Calculated properties

C10H9CdNO8 (space group P-1, No. 2)
functional: r2SCAN+rVV10
G: 8.5 GPa
Young's modulus of elasticity: 22.0 GPa
Poisson's ratio: 0.30
density: 2.26 g/cm3
modulus of hydrostatic compression: 14.6 GPa
A^U: 4.6